Calculated properties

## the reaction AlI3* + CuI* → AlI4* + Cu* on Al-terminated θ-CuAl2(001)
harmonic transition-state theory on RPBE//rev-vdW-DF2 results
remark: further bonds break past the saddle
log10 of the forward rate constant in s⁻¹ (200 °C, per site at unit coverages): 0.9
log10 of the forward rate constant in s⁻¹ (300 °C, per site at unit coverages): 3.0
log10 of the forward rate constant in s⁻¹ (400 °C, per site at unit coverages): 4.4

## the reaction SiI* → I* + Si* on Mo(110)
rev-vdW-DF2 results
remark: not checked against measurements
reaction energy (each species adsorbed separately): -1.29 eV

## InGaZnO4 (P2/m), N on O's site, Ga and Zn ordered in rows, charge +4, C1 symmetry, atom: the defect's N, with 2 O and 1 In as neighbours
r2SCAN results
remark: further local modes may be missing
on-site force constant (stiffest axis, with all other atoms held): 42.7 eV/Å²
on-site force constant (middle axis, with all other atoms held): 28.3 eV/Å²
on-site force constant (softest axis, with all other atoms held): 6.11 eV/Å²

## amorphous Si:H at 10 at.% H concentration (cell composition H12Si108), reaction Si-Si + H2 → Si-H + H-Si of one molecule with one Si-Si bond, at one 2.33 Å bond picked as typical, with the attacked Si bonded to 4 Si, and the leaving Si to 4 Si at angles of 89°, 111° and 134° to the bond
r²SCAN+rVV10 results
remark: this method missed its lab check on reaction energies; a learned potential made the glass; some cells of the glass have a lower form
reaction energy (from the free gas and the empty glass, negative if favourable): 0.95 eV

## pristine Ir(111), C atom (in CH3Zn; bonded to 3 H and Zn) of reacted ZnMe2 (split into CH3Zn (on Ir) and CH3 (on Ir)), coverage 0.98 per nm²
r²SCAN ΔSCF on r²SCAN+rVV10 geometries results
remark: its lab check passed, but had no case like this; other products may be lower; a charge-transfer final state, so the main line may lie higher
core-level C 1s binding energy (from the Fermi level, calibrated to one measured line): 282.59 eV

## the aqueous cleavage of the Si-N bond of Si(NH2)2F-NH2 (a cluster model of silicon nitride) by HF, 3 further explicit waters, etchant at 1 mol/L, associative path
LC-ωPBE-D3(BJ)/SMD//B3LYP-D4 results
remark: this method missed its lab check
Gibbs energy of the reactant complex relative to the separated reactants (25 °C): 10.0 kJ/mol
Gibbs energy of the first transition state relative to the separated reactants (Si-F forms, 25 °C): 19.1 kJ/mol
Gibbs energy of the first intermediate relative to the separated reactants (adduct, 25 °C): -43.9 kJ/mol
Gibbs energy of the second intermediate relative to the separated reactants (adduct, 25 °C): -44.8 kJ/mol
Gibbs energy of the second transition state relative to the separated reactants (Si-N breaks, 25 °C): -13.0 kJ/mol
Gibbs energy of the product complex relative to the separated reactants (25 °C): -126.8 kJ/mol

## bare TiN(100), (1-ethyl-1,4-cyclohexadiene)(ethylbenzene)ruthenium adsorbed on a full inhibitor layer of trimethoxy(propyl)silane (bound by Si(nPr)(OMe)3 → SiC5H13O2* + CH3O*; 1.7 per nm²), less one molecule per cell,, 1.78 nm² cell, gas at 10 Pa
transition-state theory on rev-vdW-DF2//r²SCAN+rVV10 results
remark: not checked against measurements; with estimated vibrations
log10 of the equilibrium fractional coverage by the intact molecule, ignoring reactions (250 °C): -7.0

## electron-impact cracking of MoBr2(CO) gas to MoBr(CO)⁺ + Br + 2e⁻
CCSD(T)//ωB97X-D3(BJ) results
remark: not checked against measurements
thermochemical threshold energy at 0 K: 10.92 eV

## OH adsorption complex on clean Ta(110), coverage 0.81 per nm², intact
rev-vdW-DF2 results
remark: the same calculation in r2SCAN+rVV10 missed its lab check; at best metastable, as a reacted form is lower in r2SCAN+rVV10
adsorption energy (negative if bound): -5.14 eV

## a Si dangling bond (backed by two Si and one O) with Sb in place of the Si near the interface of HfO2/SiO2 on Si(001), 0.6 Å into the Si from interface 1, the upper (001) face of Si against SiO2
HSE06 results
remark: one site in one model; not checked against measurements
passivation reaction energy (negative if exothermic) exchanging atoms with rhombohedral Sb and Si (Fermi level at mid-gap of Si): 0.23 eV

## CH4 on the siloxane-terminated α-quartz SiO2(0001) surface, coverage 0.70 per nm², intact
r²SCAN+rVV10 results
shortest nonbonded distance from adsorbate H to surface O: 2.73 Å
largest change in C-H bond length on adsorption: 0.002 Å

## dissociation of adsorbed CH3CHCH2 into CH3CHCH* and H* on Al-terminated Al3Ti(110)
r²SCAN+rVV10//rev-vdW-DF2 results
remark: not checked against measurements
reaction energy (each species adsorbed separately): 0.01 eV